formula, symmetry, method, mean atomic volume [Å³/atom]
TaAl₄, R3̄m, MACE-MPA-0 (machine-learned potential), 17